With r2SCAN molecular dynamics, we obtain for one impact of a neutral 50 eV Ar atom on Br-terminated Si(100)-(2×1) (one Br per dimer atom) (incident along the normal, on a line that passes 0.93 Å from Br 2.1 Å above the top and 0.70 Å from Si at the top, slab at 0 K) (remark: one trajectory, not a mean) an Ar projectile depth at deepest penetration (from the topmost host atom, positive downward) of -0.45 Å, a projectile–Br distance of closest approach of 1.50 Å, a projectile–Si distance of closest approach of 1.58 Å, a maximum E_recoil over all Si atoms of the slab of 7.72 eV and a maximum E_recoil over all Br atoms of the slab of 18.78 eV.